Calculated properties

Calculations on the gas-phase dissociative electron attachment e⁻ + HfCl4(OMe2) → HfCl4⁻ + Me2O with B2GP-PLYP-D3(BJ)//ωB97X-D3(BJ) (remark: not checked against measurements) yield a minimum energy thermochemically required for the reaction at 0 K of -0.24 eV.
Calculations on BCl3 adsorbed on bare bixbyite In2O3(111) (coverage 0.56 per nm², reacted: split into BCl2 (on O) and Cl (on In), 1 B-Cl bond opened) with HSE06-D3//r²SCAN+rVV10 (remark: not checked against measurements; other products may be lower) yield an energy of reactive adsorption from the gas phase, negative for exothermic adsorption of -3.47 eV.
Calculations on a Pca2_1 ZrO2 (010) slab in vacuum (6 cation layers) (polar axis [001], H2O-covered surfaces (4 H2O/27 Å² each)) with one-shot HSE06 on r²SCAN+rVV10 orbitals and geometries (remark: not checked against measurements) yield an excess energy over the bulk monoclinic (P21/c) polymorph and free H2O molecules at 0 K of -104.4 meV per cation and a ΔE_bulk of the parent phase relative to the m-phase (P21/c) of 62.4 meV per cation.
With HSE06-D3(BJ) on r²SCAN+rVV10 geometries, we obtain for a single NH3 molecule on freestanding ML h-BN with one O-substituted nanopore (central N + 3 nearest neighbors removed, 6 edge atoms replaced) (remark: r2SCAN+rVV10 missed its lab check on the few such cases measured) a physisorption energy (negative if bound) of -0.250 eV.
Calculations on V_O in TaN(001)/a-SiO2/TaN(001) with 4.0×10¹⁴ cm⁻² extra O (2.2 Å from the outermost atomic plane of the electrode at interface 1, coordinated by 1 Si and 1 Ta, 8.0×10¹³ cm⁻²) with HSE (remark: one site in one model; in the electrode's N vacancy, the O ends in a void beside the site; not checked against measurements) yield a scavenging energy for moving this site's O to an interstitial site inside the electrode (negative = favourable) of 5.33 eV and a ΔE_scav for O from this site into a N vacancy already present in the electrode (< 0 favourable) of 5.01 eV.
Calculations on the reaction SiH4* + F* → SiH3* + HF* on Si-terminated Mo3Si(110) with harmonic transition-state theory on rev-vdW-DF2 (remark: this method missed its lab check on barriers) yield a log10 of the forward reaction rate per site in s⁻¹ at unit coverages and 200 °C of -3.7, a log10 of the forward reaction rate per site in s⁻¹ at unit coverages and 300 °C of -0.7, a log10 of the forward reaction rate per site in s⁻¹ at unit coverages and 400 °C of 1.4 and a log10 of the reverse reaction rate per site in s⁻¹ at unit coverages and 300 °C of 8.1.
Calculations on a full inhibitor layer of benzaldehyde (bound by benzaldehyde + H* → C7H7O*) on a-Si3N4 slab terminated by NH2 (4.3 nm⁻²) and NH (4.3 nm⁻²) (lateral cell area 1.16 nm², 4.3 molecules per square nanometre) with HSE06-D3(BJ)//r²SCAN+rVV10 (remark: r2SCAN+rVV10 missed its lab check on layers' densities and losses; one patch of a glass that a learned potential made; the slab has a lower form; this layer may not form) yield a mean reaction energy per molecule of -1.00 eV and a ΔE_rxn for re-adsorbing the most weakly bound molecule of -0.90 eV.
With r²SCAN, we obtain for H interstitial in low-density amorphous InGaZnO4 (4.75 g/cm³) (averaged over all O with 2 In and 1 Ga nearest neighbours) (remark: a learned potential made the glass; not checked against measurements) a ΔE vs the average O site for the +1 charge state of -0.02 eV.